According to DFT (LDA), IrPdSi2 (Pmn21) has a near-Fermi-level density of states (DOS, window half-width ≈ 0.2 eV) of 0.190 states/eV per atom. At the DFT-r2SCAN level, NiCuMg (P3m1) shows a near-Fermi-level density of states (DOS, window half-width ≈ 0.2 eV) of 0.601 states/eV per atom.